Simulation summary

When a neutral Li-on-Al antisite defect in AlBr<sub>4</sub>Li in Cmmm (48-atom simulation cell) is calculated with PBEsol, the average outward breathing displacement of the defect's nearest neighbours is 0.108 Å and the largest atomic shift in the host crystal is 0.502 Å.
When a neutral vacancy on the S sublattice (site 4 of 4) in Mo<sub>3</sub>NbS<sub>8</sub> in Pmm2 (24-atom simulation cell) is calculated with r2SCAN+D3(BJ), the average outward breathing displacement of the defect's nearest neighbours is -0.016 Å and the largest atomic shift in the host crystal is 0.051 Å.
When a neutral In-on-Ga antisite defect in ordered In<sub>0.5</sub>Ga<sub>0.25</sub>Al<sub>0.25</sub>N in Pm (32-atom simulation cell) is calculated with PBE, the average outward breathing displacement of the defect's nearest neighbours is 0.163 Å and the largest atomic shift in the host crystal is 0.171 Å.
We ran PBE on a neutral single vacancy (14-fold site) in ω-Zr (36-atom simulation cell) and found that its average outward breathing displacement of the defect's nearest neighbours is 0.001 Å and its largest atomic shift in the host crystal is 0.029 Å.
We ran r2SCAN on a neutral vacancy on the Si sublattice (site 1 of 2) in 6R-CaSi<sub>2</sub> (24-atom simulation cell) and found that its average outward breathing displacement of the defect's nearest neighbours is -0.352 Å and its largest atomic shift in the host crystal is 0.399 Å.
When a neutral vacancy on the O sublattice (site 2 of 3) in thortveitite-type Ge<sub>2</sub>In<sub>2</sub>O<sub>7</sub> (33-atom simulation cell) is calculated with PBE, the average outward breathing displacement of the defect's nearest neighbours is -0.403 Å and the largest atomic shift in the host crystal is 0.404 Å.
We ran PBEsol on a neutral Pb-on-Ni antisite defect in Hf<sub>4</sub>Ni<sub>4</sub>PbSi<sub>3</sub> in P-43m (24-atom simulation cell) and found that its average outward breathing displacement of the defect's nearest neighbours is 0.278 Å and its largest atomic shift in the host crystal is 0.560 Å.
When a neutral vacancy on the O sublattice (site 6 of 8) in Bi<sub>4</sub>CaCdO<sub>12</sub> in Pm (36-atom simulation cell) is calculated with PBEsol, the average outward breathing displacement of the defect's nearest neighbours is 0.081 Å and the largest atomic shift in the host crystal is 0.490 Å.